DFT results

Task: estimate the hybrid DFT (HSE06) result for a Si dangling bond (backed by three C) with P in place of the Si near the interface of SiO2 on the polar faces of 4H-SiC (model 3) (interface 1 (SiO<sub>2</sub> on the silicon face, (0001), of 4H-SiC), 0.7 Å into the 4H-SiC) (remark: one site in one model; this method missed its lab check).
Answer: E(+1/0) − E<sub>V</sub> in terms of the 4H-SiC valence band edge 0.70 eV